Simulation summary

crystal & method & remark & migration energy of the F–vacancy pair on Ir sites [eV] & energy barrier for interstitial F migration [eV] \\
\hline
F diffusion in the Ir bulk & PBEsol & the same calculation in r2SCAN missed its lab check & 2.63 & 1.30 \\